Simulation summary

- uncharged 180° domain wall in an SnS-type monolayer of Sn2SeTe (Sn and Se above, Sn and Te below), started between two rows, two walls per 6 cells: PBEsol (remark: not checked against measurements; the wall may be at a saddle, and functionals differ widely) DW energy EDW (negative if the striped state is preferred) 7.99 meV/Å, polar displacement ratio u_max/u0 (peak between walls over uniform layer) 0.61
- Mn substituting for Al at the coincidence interface of NiAl(110) with Si-terminated 3C-SiC(111), substituting on the most open Al site, one solute atom per 1.16 nm², matched at 10:14 surface cells, rotated by 10.9°, SiC strained by 1.4% and -0.6%: r2SCAN (remark: not checked against measurements; an idealized interface, with no sites tried inside the SiC) ΔE_seg from a substitutional site in bulk NiAl (negative = attractive) 0.01 eV
- glassy In2O3, O atom (neighbours In at 2.15 Å (which has 5 O), In at 2.16 Å (6 O), In at 2.25 Å (4 O), In at 2.34 Å (5 O); 2.33 Å from the defect) at an O vacancy (charge 0; the missing O was bonded to 4 In; nearest metals In at 1.7 Å, In at 2.2 Å, In at 2.3 Å, In at 2.6 Å and In at 3.8 Å): r2SCAN (remark: not checked against measurements; a learned potential made the glass; it may ionize in a larger cell; includes a lasting rearrangement of the glass; with the core hole its sign may differ) initial-state ΔBE(O 1s) vs. the O mean in the defect-free film 0.57 eV, initial-state chemical shift of the O 1s XPS binding energy from the same atom's defect-free value 0.40 eV
- aqueous cleavage of the Si-H bond of Si-H on the dimer of a nine-atom cage cut from Si(100) and capped with H (a cluster model of silicon) by NH2O⁻, 3 further explicit waters, etchant at 1 mol/L, an alternative to the lowest path found, associative path: LC-ωPBE-D3(BJ)/SMD//B3LYP-D4 (remark: this method missed its lab check) largest free energy barrier at 25 °C measured from the reactants or any preceding minimum 88.6 kJ/mol
- fluorinated α-phase Al2O3(0001) with 15.3 F per square nanometre, reaction Al(CH3COO)2* + F* → Al vacancy + AlF(CH3COO)2(g) at a top Al atom (originally bonded to 3 O and 3 F), 1.37 nm² cell: RPBE//r2SCAN+rVV10 (remark: not checked against measurements) desorption energy of the volatile etch product 0.16 eV
- interstitial H atom near the interface of In0.5Ga0.5P strained in-plane to GaAs(001), 7.1 Å into the GaAs from interface 1, bonded to 1 As + 1 Ga at charge +1, bonded to 1 Ga at charge -1: TASK (remark: one site in one model; the same calculation in HSE06 missed its lab check) ε(+1/-1) − E_VBM, GaAs 0.77 eV
- amorphous indium gallium zinc oxide with an atomic ratio of In:Ga:Zn = 1:4:1, O atom (of a hydroxyl; neighbours Ga at 1.96 Å (which has 6 O), Zn at 2.01 Å (4 O), Ga at 2.13 Å (5 O); H at 0.983 Å; 0.98 Å from the defect) at interstitial H (charge -1; as a hydroxyl; nearest metals Zn at 2.4 Å, Ga at 2.4 Å, Ga at 2.4 Å, Ga at 2.5 Å and Ga at 2.7 Å): HSE06 ΔSCF on r2SCAN geometries (remark: a learned potential made the glass; metals trap two of the electrons, and in HSE06 such forms are almost never as stable as charge +1; includes a lasting rearrangement of the glass; without the cell's charged background, about 0.2 eV higher per unit of positive charge) O 1s core-level binding energy shift relative to the O average in the defect-free film 0.75 eV
- surface step Si2H6* + F* → SiH3SiH2* + HF* on the Si/Ti-terminated (0001) face of Ti5Si3: rev-vdW-DF2 (remark: the program warned about an electronic state; a much lower path may exist) dTS(Si-H), breaking bond 1.86 angstrom, H-F separation at the saddle point for the nascent bond 1.15 angstrom, magnitude of the TS imaginary frequency with the slab atoms held fixed 793 cm^-1, net Bader charge on the adsorbate in the activated complex -1.13 e, ZPE difference between transition state and initial state -0.07 eV
- bare Co(0001) facet, reaction Ti(NMe2)4 → Ti(NMe2)3* + NMe2* (dissociative adsorption), 0.84 nm² cell: r2SCAN+rVV10 (remark: not checked against measurements) binding energy before reaction (negative if bound) -2.29 eV, energy change on going from the separated reactants to the product -2.11 eV, reaction energy at the most stable site found, from separated reactants to product -2.31 eV
- amorphous indium gallium zinc oxide with an atomic ratio of In:Ga:Zn = 2:1:2, O atom (bonded to 3 In; 3.34 Å from the defect) at an O vacancy (charge +2; the missing O was bonded to 2 In and 1 Ga; nearest metals Ga at 2.0 Å, In at 2.2 Å, In at 2.5 Å, Ga at 3.3 Å and Zn at 3.6 Å): LAK on r2SCAN geometries (remark: such values missed their lab check; a learned potential made the glass; includes a lasting rearrangement of the glass) oxygen-17 quadrupolar coupling C_Q 4.69 MHz
- a-Ta2O5 (4.7 OH/nm²), C atom (bonded to 2 C and N) of intact adsorbed aniline, coverage 0.79 per nm²: HSE06 ΔSCF on r2SCAN+rVV10 geometries (remark: its lab check passed, but had no case like this; one small patch, and a learned potential made the glass; the surface is metastable, as it has a lower form) EB(C 1s) (adsorbate-free surface E_vac = 0, calibrated to one experimental line) 290.79 eV
- 4H-SiC (space group P63mc), S on C's site, 4H polytype, hexagonal (h) C site, charge +2: PBEsol (partly with r2SCAN force constants) + T-matrix (remark: not checked against measurements; the defect's scattering is probably a little low; a charged defect's resonance can depend on the cell's size) lowest phonon resonance frequency (sharp or broad resonance) in the scattering phase shifts 7.3 THz